Q: What does r²SCAN give for F_O in the W(110)/a-HfO₂/W(110) stack (d = 2.1 Å from the electrode's outermost plane, interface 1, 1 Hf + 3 W coordination, 8.8×10¹³ cm^-2) (remark: one site in one model; the defect moves or rebonds away from this site; not checked against measurements)?
A: The defect formation energy at the electrode Fermi level, referenced to F₂ and O₂ molecules is 0.15 eV.

Task: estimate the PBEsol result for interstitial oxygen in a stack of amorphous HfO₂ sandwiched between TaN(001) electrodes with 4.8 more O atoms per nm² (d = 1.9 Å from the electrode's outermost plane, interface 2, 8.0×10¹³ cm^-2) (remark: one site in one model; includes a wider rearrangement of the stack; not checked against measurements).
Answer: formation energy at the metal gate Fermi level, chemical potential from O₂ molecules -2.49 eV

Q: What does PBEsol give for Al on Zr's site in a stack of orthorhombic Hf0.5Zr0.5O2 between W(001) electrodes with 6.0 more O per nm² (defect density 7.5×10¹³ cm⁻², site with O coordination number 7 in orthorhombic-phase Hf₀.₅Zr₀.₅O₂, 3.1 Å from the outer plane of the electrode at interface 1) (remark: one site in one model; not checked against measurements)?
A: The formation enthalpy at the electrode's Fermi energy, relative to fcc Al and hcp Zr metals is 1.77 eV.

Q: What does LAK give for interstitial O in a stack of amorphous HfO2 between TiN(001) electrodes (1.9 Å from the electrode's outer plane at interface 2, 8.6×10¹³ per cm²) (remark: one site in one model; the defect moves or rebonds away from this site; includes a wider rearrangement of the stack; not checked against measurements)?
A: The formation energy at the metal gate Fermi level, chemical potential from O₂ molecules is -4.94 eV.

Q: What does HSE06 give for hydrogen on oxygen's site in a stack of monoclinic ZrO₂(010) sandwiched between TiN(001) electrodes (d = 1.8 Å from the electrode's outermost plane, interface 1, 1 Ti + 2 Zr coordination, 9.2×10¹³ cm^-2) (remark: one site in one model; not checked against measurements)?
A: The defect formation energy at the electrode Fermi level, referenced to H₂ and O₂ molecules is 4.94 eV.

Q: What does HSE06 give for vacant O site in a stack of non-crystalline SiO₂ between Pt(111) contacts (d = 1.7 Å from the electrode's outermost plane, interface 2, 2 Pt + 1 Si coordination, 9.9×10¹³ cm^-2) (remark: one site in one model; includes a wider rearrangement of the stack; run without spin; not checked against measurements)?
A: The formation energy at the metal gate Fermi level, chemical potential from O₂ molecules is 2.08 eV, the scavenging energy for moving this site's O to an interstitial site inside the electrode (negative = favourable) is 2.76 eV and the O transfer energy from this site to the nearer interface (negative = favourable) is 0.95 eV.

Task: estimate the PBEsol result for N_O in the Ru(0001)/a-HfO₂/Ru(0001) stack (d = 1.4 Å from the electrode's outermost plane, interface 1, 3 Hf + 1 Ru coordination, 10.5×10¹³ cm^-2) (remark: one site in one model; the defect moves or rebonds away from this site; includes a wider rearrangement of the stack; not checked against measurements).
Answer: defect formation energy at the electrode Fermi level, referenced to N₂ and O₂ molecules 2.63 eV

Task: estimate the r²SCAN result for C replacing O in the Ti₃AlC(001) / a-HfO₂ / Ti₃AlC(001) stack (topmost electrode plane facing the oxide at interface 1, 1 Al + 2 Hf ligands, N_s = 7.2×10¹³ cm⁻²) (remark: one site in one model; the defect moves or rebonds away from this site; includes a wider rearrangement of the stack; far spins add noise; not checked against measurements).
Answer: ΔE_f at the electrode Fermi energy (reference states: graphite, O₂ molecule) 4.71 eV

Task: estimate the PBEsol result for La on Zr's site in a stack of orthorhombic Hf0.5Zr0.5O2 between TiN(111) electrodes with 5.6 more O per nm² (2.9 Å from the electrode's outer plane at interface 2, at a site bonded to 6 O, 6.3×10¹³ per cm²) (remark: one site in one model; not checked against measurements).
Answer: formation energy E_form at the metal electrode's Fermi level (chemical potentials from dhcp La and hcp Zr) -0.58 eV

Q: What does r²SCAN give for substitutional Cl_O in the a-Al₂O₃-based stack between TaN(001) electrodes, O excess 4.8 nm⁻² (d = 2.0 Å from the electrode's outermost plane, interface 1, 2 Al + 1 Ta coordination, 8.0×10¹³ cm^-2) (remark: one site in one model; not checked against measurements)?
A: The defect formation energy at the electrode Fermi level, referenced to Cl₂ and O₂ molecules is 3.68 eV.

Q: What does r²SCAN give for vacant O site in a stack of non-crystalline Al₂O₃ between W(110) contacts (in the a-Al₂O₃ dielectric, 7.2 Å from the terminating plane of the electrode at interface 1, first shell of 3 Al, density per area 8.8×10¹³ cm⁻²) (remark: one site in one model; not checked against measurements)?
A: The formation energy at the metal gate Fermi level, chemical potential from O₂ molecules is 6.64 eV and the scavenging energy for moving this site's O to an interstitial site inside the electrode (negative = favourable) is 6.95 eV.

Task: estimate the r²SCAN result for an interstitial F atom in a stack of amorphous SiO₂ between two Mo(110) electrodes, with 1.8 excess O atoms per nm² (z = 5.7 Å from the electrode's outer plane, interface 1, within a-SiO₂, 8.9×10¹³ cm⁻²) (remark: one site in one model; includes a wider rearrangement of the stack; only one void was searched; not checked against measurements).
Answer: formation energy at the metal gate Fermi level, chemical potential from F₂ molecules -4.29 eV

Q: What does HSE06 give for Mg on Al's site in a stack of amorphous Al2O3 between Mo(110) electrodes with 6.2 more O per nm² (2.5 Å from the electrode's outer plane at interface 1, at a site bonded to 5 O, 8.9×10¹³ per cm²) (remark: one site in one model; a hybrid's energy for a metal is a doubtful reference; not checked against measurements)?
A: The formation energy at the electrode's Fermi level (against hcp Mg and fcc Al) is 0.50 eV.

Task: estimate the r²SCAN result for a V_O defect in the TiN(001)–a-Al₂O₃–TiN(001) sandwich (in the a-Al₂O₃ dielectric, 8.7 Å from the terminating plane of the electrode at interface 2, first shell of 3 Al, density per area 8.6×10¹³ cm⁻²) (remark: one site in one model; not checked against measurements).
Answer: formation energy at the metal gate Fermi level, chemical potential from O₂ molecules 6.68 eV, energy change for transferring the O from this site into the electrode in place of an inner N, which shifts towards or into the interface (negative when favourable) 7.38 eV, O scavenging energy, site to pre-existing electrode N vacancy (negative if favorable) 2.07 eV and O transfer energy from this site to the nearer interface (negative = favourable) 2.28 eV

Q: What does HSE06 give for F-for-O substitution in a monoclinic HfO₂(001) stack with TaC(001) electrodes on both sides (interface #1, 8.9 Å from the electrode's outermost atomic layer, in the monoclinic phase of HfO₂, CN = 3 (Hf), 7.5×10¹³/cm²) (remark: one site in one model; not checked against measurements)?
A: The defect formation energy at the electrode Fermi level, referenced to F₂ and O₂ molecules is 1.04 eV.

Task: estimate the PBEsol result for an O vacancy in a stack of amorphous SiO2 between TiN(001) electrodes with 1.7 more O per nm² (1.9 Å from the electrode's outer plane at interface 2, at a site bonded to 1 Si + 1 Ti, 8.6×10¹³ per cm²) (remark: one site in one model; not checked against measurements).
Answer: formation energy at the metal gate Fermi level, chemical potential from O₂ molecules 4.83 eV, energy change for transferring the O from this site into the electrode in place of an inner N, which shifts towards or into the interface (negative when favourable) 3.49 eV, O scavenging energy, site to pre-existing electrode N vacancy (negative if favorable) 0.39 eV and O transfer energy from this site to the nearer interface (negative = favourable) 0.97 eV

Task: estimate the r²SCAN result for interstitial oxygen in a stack of amorphous SiO₂ sandwiched between TaN(001) electrodes with 4.0 more O atoms per nm² (d = 2.0 Å from the electrode's outermost plane, interface 1, 8.0×10¹³ cm^-2) (remark: one site in one model; includes a wider rearrangement of the stack; not checked against measurements).
Answer: formation energy at the metal gate Fermi level, chemical potential from O₂ molecules -3.70 eV

Q: What does r²SCAN give for an O vacancy in an O-enriched stack of amorphous SiO₂ between Ru(0001) electrodes, 1.1 extra O per nm² (in the a-SiO₂ dielectric, 8.3 Å from the terminating plane of the electrode at interface 1, first shell of 2 Si, density per area 10.5×10¹³ cm⁻²) (remark: one site in one model; not checked against measurements)?
A: The formation energy at the metal gate Fermi level, chemical potential from O₂ molecules is 5.60 eV, the scavenging energy for moving this site's O to an interstitial site inside the electrode (negative = favourable) is 6.55 eV and the O transfer energy from this site to the nearer interface (negative = favourable) is 2.40 eV.